Simulation summary

The etch step (*Ge)2(*GeH)SiF + HF(g) → (*Ge)2SiF2 + *GeH2 (HF breaking the Si-Ge dimer bond; Ge in place of three of the site's Si neighbours) on Si(100) 2×1 with both atoms of every dimer bearing one H (1.18 nm² cell) was studied in transition-state theory on RPBE//r2SCAN+rVV10 (remark: r2SCAN+rVV10 missed its lab check on barriers), where its log10 of the rate of crossing the barrier in s⁻¹ (from the gas at 1 Torr, per free site, 25 °C) equals -18.9, its log10 of the rate of crossing the barrier in s⁻¹ (from the gas at 1 Torr, per free site, 250 °C) equals -9.4 and its log10 of the rate of crossing the barrier in s⁻¹ (from the gas at 1 Torr, per free site, 600 °C) equals -4.3. Within transition-state theory on ωB97M-V//r2SCAN+rVV10 with a CCSD(T) cluster correction, the reaction Ge2H6(g) + H* → GeH3* + GeH4(g) (exchange with a surface group; the molecule's Ge atom gives one of its own H atoms to the leaving group, and takes the surface's) at a surface Ge atom next to Ge on H-covered Si(001)-2×1 (2.36 nm² cell) (remark: not checked against measurements) is found to have a log10 of the rate of crossing the barrier in s⁻¹ (from the gas at 1 Torr, per free site, 400 °C) of -7.1, a log10 of the rate of crossing the barrier in s⁻¹ (from the gas at 1 Torr, per free site, 600 °C) of -4.7, a log10 of the rate of crossing the barrier in s⁻¹ (from the gas at 1 Torr, per free site, 800 °C) of -3.1, a log10 of the rate of crossing the barrier in s⁻¹ (from the gas at 1 Torr, per free site, 1000 °C) of -2.0, a log10 of the rate constant of crossing the barrier in s⁻¹ (from the adsorbed state, 400 °C) of 0.5 and a log10 of the rate constant of crossing the barrier in s⁻¹ (from the adsorbed state, 600 °C) of 3.6. The reaction O-HfCl3* + HCOOH → O-HfCl2(O2CH)* + HCl (co-reactant's ligand exchange; following O-H* + HfCl4 → O-HfCl3* + HCl; the grafted Hf is bonded to one O and one OH of the surface) on α-cristobalite SiO2(101) with 4.9 single silanols per nm² (1.63 nm² cell) was studied in transition-state theory on HSE06-D3(BJ)//r2SCAN+rVV10 (remark: r2SCAN+rVV10 missed its lab check on barriers; the products lie above the transition state; the saddle may be that of another motion), where its log10 of the rate of crossing the barrier in s⁻¹ (from the gas at 1 Torr, per free site, 200 °C) equals 2.3, its log10 of the rate of crossing the barrier in s⁻¹ (from the gas at 1 Torr, per free site, 300 °C) equals 2.1, its log10 of the rate of crossing the barrier in s⁻¹ (from the gas at 1 Torr, per free site, 400 °C) equals 2.0, its log10 of the rate constant of crossing the barrier in s⁻¹ (from the adsorbed state, 100 °C) equals 2.0, its log10 of the rate constant of crossing the barrier in s⁻¹ (from the adsorbed state, 200 °C) equals 4.4 and its log10 of the rate constant of crossing the barrier in s⁻¹ (from the adsorbed state, 300 °C) equals 5.9.